DFT results

When trigonal La2Co15Br2 (space group #147) (transition: Curie) is calculated with PBE force theorem, Monte Carlo, the Curie temperature by the force theorem is 1050 K.